Compound & Symmetry & Case & Method & Result \\
\hline
HfAsS & Immm, No. 71 & (011) surface plane & r2SCAN+rVV10 & workfunction 4.91 eV \\
Cu2SiSeS2 & Cmc21, No. 36 & - & DFT (r2SCAN) & calculated bandgap energy 1.39 eV \\
La2Ni2I & C2/m & - & r2SCAN+rVV10 & net spin moment 0.00 Bohr magnetons per atom \\
CaLa8Sc7O24 & P-1, No. 2 & - & DFT-PBEsol & incompressibility 156 GPa \\